Simulation summary

* fluorinated (111) face of bixbyite-structured Y2O3 carrying 3.1 bridging fluorine atoms per square nanometer, surface Y atom (bonded to 5 O and F, and to Cl of the adsorbate; 1.4 Å below the adsorbate-free surface's top heavy atom; one of 2 alike) beside reacted MoO2Cl2 (split into ClMoO2 (on O and Y) and Cl (on Y)), areal coverage of 0.52 per square nanometer: r²SCAN on r²SCAN+rVV10 geometries (remark: other products may be lower) ground-state Bader charge of Y 2.23 e, net Bader charge of the core-ionized yttrium atom, core-hole charge included 2.53 e, initial-state ΔBE(Y 3d5/2) range across like atoms (max − min) 0.12 eV
* fluorite CaF2, Y-vacancy pair (YCa–VF), charge 0, atom: Y with 7 F at 2.29 to 2.50 Å, part of the defect: r²SCAN ground-state Bader charge of Y 1.33 e